First-principles data

## NbP [I4₁md]
PET-OMAD-S (machine-learned potential) results
elastic Debye temperature: 497.4 K

## Ba₂S₃Y [P3̄m1]
OFR2 results
density of states within about 0.2 eV of the Fermi level: 0.307 states/eV per atom

## AlBN2 [R3m]
DFT (r2SCAN) results
calculated smallest direct gap: 4.455 eV

## Ir₅Ta [Cmmm]
LDA (VWN) results
density of states within about 0.2 eV of the Fermi level: 0.614 states/eV per atom

## full-Heusler Co₂FeGa, +2.4% biaxial strain in the (001) plane, other dimensions held
HSE03 results
density of states within about 0.2 eV of the Fermi level: 0.664 states/eV per atom
spin polarisation near the Fermi level: -63.07 %
largest spin moment on one atom: 3.281 μB
energy relative to the unstrained cell: 6.023 meV/atom
mean in-plane stress, positive in tension: 4.532 GPa

## Ag₂Ni₃Zn [P4/mmm]
PET-OMat-S (machine-learned potential) results
lowest optical phonon at the zone centre (negative if imaginary): 90.68 cm⁻¹

## MnPt [Pm3̄m]
DFT-LDA results
remark: not the ground state
magnetic moment: 2.15 μB/atom

## C₈Si₅Ti₃ [P3m1]
HISS results
calculated smallest direct gap: 1.730 eV

## Rb3CuI2 [Immm], +1.5% biaxial strain in the (001) plane
DFT (r2SCAN) results
lowest optical phonon at the zone centre (negative if imaginary): 35.81 cm⁻¹

## CsF₆RbSn₂ [Amm2]
hybrid DFT (HSE06) results
calculated band gap: 3.70 eV

## Mo2AsP [Imm2]
hybrid DFT (HSE06) results
density of states within about 0.2 eV of the Fermi level: 0.458 states/eV per atom
mean Fermi velocity: 4.747 10⁵ m/s

## RbSiH2 [C2], -1% biaxial strain in the (100) plane
HSE03 results
calculated band gap: 2.72 eV